First-principles data

We ran HSE on cubic sodium uranate(V) (space group #221) and found that its net magnetization is 0.2 Bohr magnetons per atom.
When AuAg2SnBi (space group P3m1) is calculated with SCAN+rVV10, the electronic DOS in a window of about ±0.2 eV centered on the Fermi energy is 0.416 states/eV per atom.